Computed values

We ran r²SCAN on hexagonal SnCu2Li (P63/mmc, no. 194) and found that its electrical resistivity of a square nanowire 8 nm wide at 300 K (r2SCAN) is 17.1 μΩ-cm. When tetragonal HgRuBaGe (P4/nmm, no. 129) is calculated with r²SCAN, the electrical resistivity of a square nanowire 8 nm wide at 300 K (r2SCAN) is 79.2 μΩ-cm. We ran r²SCAN on cubic InRh2Sc (Fm-3m, no. 225) and found that its electrical resistivity of a square nanowire 8 nm wide at 300 K (r2SCAN) is 54.7 μΩ-cm. We ran r²SCAN on tetragonal CuLaSb2 (P4/nmm, no. 129) and found that its electrical resistivity of a square nanowire 8 nm wide at 300 K (r2SCAN) is 51.2 μΩ-cm.